ordered Sr0.5Ca0.5Ag [P4/mmm] by PBEsol => bulk resistivity × MFP, basal plane 10.96 10⁻¹⁶ Ω m², ρ_0 × λ (∥ c) 11.23 10⁻¹⁶ Ω m², VRH Poisson's ratio 0.298, v_L (polycrystal) 3.301 km s⁻¹, isotropic aggregate V_S 1.772 km s⁻¹, θ_D from elastic constants 198.2 K
CaAl3Zn intermetallic [I4mm] by PBEsol => bulk resistivity × MFP, basal plane 15.43 10⁻¹⁶ Ω m², ρ_0 × λ (∥ c) 66.17 10⁻¹⁶ Ω m², VRH Poisson's ratio 0.197, v_L (polycrystal) 6.451 km s⁻¹, isotropic aggregate V_S 3.964 km s⁻¹, θ_D from elastic constants 484.6 K
zirconium copper silicide ZrCu2Si2 [I4/mmm] by PBEsol => bulk resistivity × MFP, basal plane 25.45 10⁻¹⁶ Ω m², ρ_0 × λ (∥ c) 25.52 10⁻¹⁶ Ω m², VRH Poisson's ratio 0.294, v_L (polycrystal) 6.318 km s⁻¹, isotropic aggregate V_S 3.413 km s⁻¹, θ_D from elastic constants 470.1 K
Cu2InSb2 [P-3m1] by PBEsol => bulk resistivity × MFP, basal plane 11.52 10⁻¹⁶ Ω m², ρ_0 × λ (∥ c) 17.13 10⁻¹⁶ Ω m², VRH Poisson's ratio 0.343, v_L (polycrystal) 3.530 km s⁻¹, isotropic aggregate V_S 1.725 km s⁻¹, θ_D from elastic constants 207.0 K
Sc3Au2Cu intermetallic [P4/mmm] by PBEsol => bulk resistivity × MFP, basal plane 9.280 10⁻¹⁶ Ω m², ρ_0 × λ (∥ c) 14.05 10⁻¹⁶ Ω m², VRH Poisson's ratio 0.333, v_L (polycrystal) 4.275 km s⁻¹, isotropic aggregate V_S 2.137 km s⁻¹, θ_D from elastic constants 271.7 K
MgSc2Zr intermetallic [P4/mmm] by r²SCAN => bulk resistivity × MFP, basal plane 14.26 10⁻¹⁶ Ω m², ρ_0 × λ (∥ c) 56.71 10⁻¹⁶ Ω m²
lanthanum platinum palladium silicide LaPt2PdSi2 [P-3m1] by PBEsol => bulk resistivity × MFP, basal plane 11.77 10⁻¹⁶ Ω m², ρ_0 × λ (∥ c) 82.35 10⁻¹⁶ Ω m², VRH Poisson's ratio 0.347, v_L (polycrystal) 4.496 km s⁻¹, isotropic aggregate V_S 2.178 km s⁻¹, θ_D from elastic constants 279.8 K
HfTiWPd [P4mm], on the lattice of HfTiNbPd by r²SCAN => bulk resistivity × MFP, basal plane 9.550 10⁻¹⁶ Ω m², ρ_0 × λ (∥ c) 20.84 10⁻¹⁶ Ω m²
SrCaRhGa intermetallic [R3m] by r²SCAN => bulk resistivity × MFP, basal plane 15.20 10⁻¹⁶ Ω m², ρ_0 × λ (∥ c) 19.24 10⁻¹⁶ Ω m²
Ba2Rh [P-3m1] by r²SCAN => bulk resistivity × MFP, basal plane 27.90 10⁻¹⁶ Ω m², ρ_0 × λ (∥ c) 23.70 10⁻¹⁶ Ω m²
PdPt3 intermetallic [I4/mmm] by r²SCAN => bulk resistivity × MFP, basal plane 4.516 10⁻¹⁶ Ω m², ρ_0 × λ (∥ c) 5.254 10⁻¹⁶ Ω m²
silver antimonide AgSb2 [P-3m1], fixed CdSb2 cell by r²SCAN => bulk resistivity × MFP, basal plane 12.59 10⁻¹⁶ Ω m², ρ_0 × λ (∥ c) 15.19 10⁻¹⁶ Ω m²
NiTeSe [P3m1] by PBEsol => bulk resistivity × MFP, basal plane 13.55 10⁻¹⁶ Ω m², ρ_0 × λ (∥ c) 13.68 10⁻¹⁶ Ω m²
Ti2Au intermetallic [I4/mmm] by vdW-DF-cx => bulk resistivity × MFP, basal plane 18.72 10⁻¹⁶ Ω m², ρ_0 × λ (∥ c) 15.72 10⁻¹⁶ Ω m²
ZrTaC2 [R-3m] by r²SCAN => bulk resistivity × MFP, basal plane 10.94 10⁻¹⁶ Ω m², ρ_0 × λ (∥ c) 9.817 10⁻¹⁶ Ω m²
HfZnAl2 intermetallic [P4/mmm] by r²SCAN => bulk resistivity × MFP, basal plane 14.84 10⁻¹⁶ Ω m², ρ_0 × λ (∥ c) 13.41 10⁻¹⁶ Ω m²
Mg2PtCu [I4/mmm], on the lattice of Mg2PtPd by r²SCAN => bulk resistivity × MFP, basal plane 9.199 10⁻¹⁶ Ω m², ρ_0 × λ (∥ c) 8.859 10⁻¹⁶ Ω m²
Hf4ZrRh [P4/mmm] by PBEsol => bulk resistivity × MFP, basal plane 8.868 10⁻¹⁶ Ω m², ρ_0 × λ (∥ c) 19.75 10⁻¹⁶ Ω m², VRH Poisson's ratio 0.319, v_L (polycrystal) 3.911 km s⁻¹, isotropic aggregate V_S 2.018 km s⁻¹, θ_D from elastic constants 247.5 K
zirconium gallium silicide ZrGa2Si [P4/mmm] by PBEsol => bulk resistivity × MFP, basal plane 8.454 10⁻¹⁶ Ω m², ρ_0 × λ (∥ c) 11.08 10⁻¹⁶ Ω m², VRH Poisson's ratio 0.346, v_L (polycrystal) 4.926 km s⁻¹, isotropic aggregate V_S 2.390 km s⁻¹, θ_D from elastic constants 314.4 K
HfPdAl2 intermetallic [P4/mmm], fixed HfPdGa2 cell by r²SCAN => bulk resistivity × MFP, basal plane 12.13 10⁻¹⁶ Ω m², ρ_0 × λ (∥ c) 11.93 10⁻¹⁶ Ω m²
gold tin antimonide AuSn2Sb [R-3m] by PBEsol => bulk resistivity × MFP, basal plane 10.81 10⁻¹⁶ Ω m², ρ_0 × λ (∥ c) 9.820 10⁻¹⁶ Ω m², VRH Poisson's ratio 0.358, v_L (polycrystal) 3.301 km s⁻¹, isotropic aggregate V_S 1.553 km s⁻¹, θ_D from elastic constants 177.7 K
NbRu3 [I4/mmm] by PBEsol => bulk resistivity × MFP, basal plane 5.739 10⁻¹⁶ Ω m², ρ_0 × λ (∥ c) 5.281 10⁻¹⁶ Ω m²
barium lanthanum palladium antimonide BaLaPd2Sb2 [P-3m1] by PBEsol => bulk resistivity × MFP, basal plane 20.40 10⁻¹⁶ Ω m², ρ_0 × λ (∥ c) 883.7 10⁻¹⁶ Ω m², VRH Poisson's ratio 0.339, v_L (polycrystal) 3.711 km s⁻¹, isotropic aggregate V_S 1.831 km s⁻¹, θ_D from elastic constants 204.3 K
Hf2TaIr intermetallic [P4/mmm] by r²SCAN => bulk resistivity × MFP, basal plane 8.772 10⁻¹⁶ Ω m², ρ_0 × λ (∥ c) 23.46 10⁻¹⁶ Ω m²